{"compound": "BaPa2O6 (barium protactinium oxide)", "space_group": "P-3m1", "method": "r2SCAN", "density [g/cm³]": 8.64, "energy above competing phases [meV/atom]": -24, "cohesive energy [eV/atom]": 7.33}